{"formula": "AlB2-type CaSi2", "sg": "P6/mmm, #191", "case": "under 5 GPa", "xc": "DFT (PBEsol)", "density of electronic states g(E) within roughly 0.2 eV on either side of the Fermi level [states/eV per atom]": 0.478, "average vF [10⁵ m/s]": 6.390}